First-principles data

formula & symmetry & case & method & remark & WF [eV] & experimental value \\
\hline
(100)-oriented TaMo surface & Cmmm, No. 65 & 9.6 Å thin film & DFT-PBEsol & - & 3.98 & - \\
(11$\bar{2}$0)-oriented TiNbCN surface & R3m, No. 160 & 7.7 Å thin film & DFT-PBEsol & - & 3.59 & - \\
ZrTiCoSi2 & I-4m2 & (100) surface, 7.6 Å film & DFT-PBE & - & 4.08 & - \\
(010)-oriented TiVO$_4$ surface & Cmmm, No. 65 & 9.9 Å thin film & DFT-PBE & - & 5.42 & - \\
(0001)-oriented Cu$_2$ZrP$_2$ surface & P$\bar{3}$m1, No. 164 & 6.1 Å thin film & vdW-DF-C09 & - & 4.47 & - \\
(001)-oriented tetragonal WSi$_2$ surface & I4/mmm, No. 139 & 11.7 Å thin film & DFT-PBEsol & - & 4.53 & WSi2 (I4/mmm): work function 4.7 eV (300 K) \\
SnBiSbTe$_4$ & - & neutral Te-on-Bi antisite defect (TeBi) in a sheet, 28-atom simulation cell & DFT-PBEsol & - & 4.82 & - \\
Cu$_3$Ni & - & (111) slab, ~8 Å thick & DFT-PBEsol & - & 4.97 & - \\
(010)-oriented WIrO$_4$ surface & Cmmm, No. 65 & 9.9 Å thin film & DFT-PBE & - & 4.36 & - \\
(11$\bar{2}$0)-oriented IrCuAl$_3$ surface & P3m1, No. 156 & 6.3 Å thin film & DFT-PBE & - & 4.67 & - \\
(0001)-oriented ScSn$_3$ surface & P6$_3$/mmc, No. 194 & 11.3 Å thin film & vdW-DF-cx & - & 3.97 & - \\
(010)-oriented PdSeS surface & P2$_1$/c, No. 14 & 11.4 Å thin film & DFT-PBEsol & - & 4.77 & - \\
VCl$_3$ & - & two-dimensional structure & WC & - & 5.64 & - \\
Ti8CN3 & Cmmm & (100) surface, 3.5 Å film & DFT-r2SCAN & - & 3.64 & - \\
(001)-oriented rocksalt HfN surface & - & 9.1 Å thin film & DFT-PBE & doubtful & 2.48 & HfN (Fm-3m): work function 3.7 eV \\
(001)-oriented TiGeSi surface & C2/c, No. 15 & 8.6 Å thin film & DFT-r2SCAN & - & 3.83 & - \\
In$_2$SbBi & P4mm, No. 99 & two-dimensional structure, layer number N = 1 & PBE+D3(BJ) & - & 4.64 & - \\
ZrNi & - & (001) slab, approx. thickness 8 Å, Al instead of the outermost Ni & DFT-PBE & - & 4.22 & - \\
HfZrSe2Te2 & P2/m & sheet, 2 layers & DFT-PBEsol & - & 5.02 & - \\
(010)-oriented InAl$_5$ surface & C2/m, No. 12 & 9.1 Å thin film & DFT-PBE & - & 3.97 & - \\
(100)-oriented HfZrGe$_2$ surface & Pmmn, No. 59 & 4.0 Å thin film & optB88-vdW & - & 3.74 & - \\
PtNi3 & C2/m & (100) surface, 4.2 Å film & DFT-PBE & - & 5.21 & - \\
(11$\bar{2}$0)-oriented InAlN$_2$ surface & R$\bar{3}$m, No. 166 & 9.2 Å thin film & optB88-vdW & - & 4.80 & - \\
NaZnSb & - & (100) slab, approx. thickness 11 Å, In instead of the outermost Na & DFT-r2SCAN & - & 4.45 & - \\
1T-TiSe$_2$ & - & two-dimensional structure, layer number N = 1 & PBE+rVV10L & - & 5.31 & - \\
(11$\bar{2}$0)-oriented CoNiSi$_4$ surface & R$\bar{3}$m, No. 166 & 7.5 Å thin film & DFT-PBE & - & 5.08 & - \\
(11$\bar{2}$0)-oriented NbVN$_2$ surface & P3m1, No. 156 & 7.7 Å thin film & DFT-PBEsol & - & 3.89 & - \\
(100)-oriented CoAuSi$_2$ surface & Pmn2$_1$, No. 31 & 7.0 Å thin film & DFT-r2SCAN & - & 4.81 & - \\
(0001)-oriented WRh$_3$ surface & P6$_3$/mmc, No. 194 & 6.6 Å thin film & DFT-PBE & - & 5.20 & - \\
(001)-oriented RuNiGe$_2$ surface & P2$_1$, No. 4 & 4.7 Å thin film & DFT-PBE & - & 4.54 & - \\
NiCdSn2 & - & (10-10) film, about 7 Å thick (on the ordered crystal's own axes), with Ge for the outermost Sn & DFT-PBE & - & 4.24 & - \\
NbSnS$_2$Se$_2$ & Pm, No. 6 & two-dimensional structure, 2 ML & r2SCAN+rVV10 & - & 5.56 & - \\